DFT results

strontium nickel molybdate (Fm-3m, #225) was studied in DFT-PBEsol, where its total magnetic moment per atom equals 0.20 Bohr magnetons per atom.